Computed values

lithium bismuth niobium oxide (Li2BiNbO6) (R3) | DFT (PBEsol) | E_form -1.97 eV/atom